We ran r2SCAN meta-GGA on VLaSi (space group P4/nmm) and found that its interband imaginary permittivity ε″ at 0.5 eV is 38, its interband imaginary permittivity ε″ at 0.75 eV is 36, its interband imaginary permittivity ε″ at 1 eV is 29, its interband imaginary permittivity ε″ at 1.25 eV is 20, its interband imaginary permittivity ε″ at 1.5 eV is 19 and its interband imaginary permittivity ε″ at 2 eV is 19.
When HfNbAl2 (space group P4/mmm) is calculated with r2SCAN meta-GGA, the interband imaginary permittivity ε″ at 3 eV is 15 and the interband imaginary permittivity ε″ at 5 eV is 10.
When In$_{6}$CdK (space group P4/mmm) is calculated with r2SCAN meta-GGA, the interband imaginary permittivity ε″ at 3 eV is 12 and the interband imaginary permittivity ε″ at 5 eV is 2.6.
When InPd$_{8}$Ge$_{2}$ (space group C2/m) is calculated with r2SCAN meta-GGA, the interband imaginary permittivity ε″ at 0.5 eV is 86, the interband imaginary permittivity ε″ at 0.75 eV is 51, the interband imaginary permittivity ε″ at 1 eV is 36, the interband imaginary permittivity ε″ at 1.25 eV is 24, the interband imaginary permittivity ε″ at 1.5 eV is 21 and the interband imaginary permittivity ε″ at 2 eV is 14.